Simulation summary

## Fr₂RbH₃ (I4/mmm, tetragonal), biaxially strained by -2% in the (100) plane
SG4 results
E_strain: 1.879 meV atom⁻¹
average in-plane stress (tensile positive): -0.461 GPa

## FrLi₃S₂ (P-3m1, trigonal), biaxially strained by -2% in the (10-10) plane
r²SCAN+D4+SOC results
V/N: 32.1 Å^3/atom

## TaWMo₃ (I4mm, tetragonal)
LAK results
V/N: 16.7 Å^3/atom

## ordered CuS₀.₅Te₀.₅ (I-42d, tetragonal)
DFT-PBEsol results
bulk modulus B: 80 GPa

## Cr₂Co (Fd-3m, cubic), biaxially strained by -0.5% in the (111) plane
DFT-PBEsol results
remark: without LO-TO splitting
ω_max(Γ): 353 cm⁻¹

## In3Al2P4N (R3m)
GFN1-xTB (tight binding) results
elastic stiffness c44: 21.59 GPa
isotropic Poisson ratio (VRH): 0.355
empirically estimated Vickers hardness: 3.214 GPa
polycrystalline longitudinal sound velocity: 4.930 km s⁻¹
shear sound speed (polycrystalline): 2.337 km s⁻¹
θ_D from the mean sound velocity: 275.8 K

## Hf2TiS5Se (Cm), +1.5% uniaxial strain along [100]
rVV10 results
E_strain: 0.465 meV atom⁻¹
uniaxial stress (+ tensile, − compressive): 0.434 GPa

## AgScSnO₄ (I-4, tetragonal)
r²SCAN+D3(BJ) results
lowest optical-branch frequency at the BZ center (negative for an imaginary mode): 57.06 cm⁻¹
mean high-frequency relative permittivity: 3.444
long-wavelength index of refraction (isotropic average): 1.856

## Rb₂Cu₂OSe (Amm2, orthorhombic)
DFT-PBEsol results
ΔH_f: -0.74 eV per atom

## Si₅Sn (I-4m2, tetragonal)
vdW-DF3-opt2 results
elastic stiffness c33: 129.6 GPa
elastic stiffness c44: 60.12 GPa
isotropic Poisson ratio (VRH): 0.233
empirically estimated Vickers hardness: 7.621 GPa
polycrystalline longitudinal sound velocity: 6.742 km s⁻¹
shear sound speed (polycrystalline): 3.976 km s⁻¹

## GaAl4N5 (Immm), +3% uniaxial strain along [010], other dimensions held
DFT-r2SCAN results
average nearest-neighbor distance: 2.027 Å
smallest first-neighbour distance of gallium: 2.081 Å
maximum first-shell bond length around gallium: 2.098 Å

## Ag2GaBSSe3 (P1)
DFT (LDA) results
V/N: 19.8 Å^3/atom

## AgAlTeSe (I2₁2₁2₁, orthorhombic)
SCAN results
V/N: 27.3 Å^3/atom

## AgMn₂InTe₄ (I-42m, tetragonal), biaxially strained by +0.75% in the (001) plane
DFT (LDA) results
largest local magnetic moment (spin contribution): 4.599 μ_B

## Cu₂CrS₄ (P-42m, tetragonal)
DFT-r2SCAN results
remark: doubtful
m_h* (harmonic average over directions): 0.772 m₀

## Y₂PtSi (Amm2, orthorhombic)
WC results
V/N: 21.7 Å^3/atom

## BaAu₂Ga₂ (I4/mmm, tetragonal)
DFT (LDA) results
near-Fermi-level density of states (DOS, window half-width ≈ 0.2 eV): 0.564 states/eV per atom

## Ba₃Hf₂PbO₉ (P-3m1, trigonal)
r²SCAN+rVV10 results
calculated VBM–CBM gap: 3.57 eV

## BaOsRuO₆ (P312, trigonal)
DFT-PBEsol results
remark: doubtful
lowest optical-branch frequency at the BZ center (negative for an imaginary mode): 74.89 cm⁻¹

## RhPtO₂ (R-3m, rhombohedral)
DFT-PBEsol results
V/N: 11.7 Å^3/atom

## ScGaAlN₃ (Imm2, orthorhombic), uniaxial ε_[010] = +1.5%, ε_⊥ = 0
DFT-PBEsol results
E_strain: 2.115 meV atom⁻¹
uniaxial stress (+ tensile, − compressive): 4.749 GPa

## NaBiF₆ (P312, trigonal)
RPA@r²SCAN results
remark: doubtful: it includes the strain energy of another functional's geometry
ΔH_f: -2.20 eV per atom

## Hf3SSe2Te3 (P3m1), -4.5% biaxial strain in the (0001) plane
r²SCAN+D3(BJ) results
remark: without LO-TO splitting
ω_max(Γ): 313 cm⁻¹

## zincite (ZnO)
DFT-HSE06 results
calculated VBM–CBM gap: 2.51 eV
expt.: band gap = 3.2 eV (bulk)

## PtAuIn₂ (P-3m1, trigonal)
OFR2 results
ΔH_f: -0.44 eV per atom

## SrCaIr₂Fe₂Ge₄ (C222, orthorhombic)
SevenNet-l3i5 (machine-learned potential) results
ΔH_f: -0.48 eV per atom

## ZrAlGa₂ (P4/mmm, tetragonal)
PBEsol+SOC results
near-Fermi-level density of states (DOS, window half-width ≈ 0.2 eV): 0.455 states/eV per atom
mean Fermi speed: 7.026 10⁵ m/s

## MgCdZnTe₃ (Imm2, orthorhombic)
DFT-PBEsol results
CBM effective mass: 0.10 m₀

## Sr₄Ag₃AuBi₄ (Cm, monoclinic)
vdW-DF-cx results
near-Fermi-level density of states (DOS, window half-width ≈ 0.4 eV): 0.096 states/eV per atom

## CaPbTe₂ (R-3m, rhombohedral)
MS1 results
CBM effective mass: 0.22 m₀

## YAu2Al (Fm-3m), on the lattice of ZrAu2Al
DFT-PBEsol results
near-Fermi-level density of states (DOS, window half-width ≈ 0.2 eV): 0.400 states/eV per atom
mean Fermi speed: 7.933 10⁵ m/s

## MnCo₄InGa₂ (Pmmm, orthorhombic)
DFT-r2SCAN results
remark: doubtful
ΔH_f: -0.08 eV per atom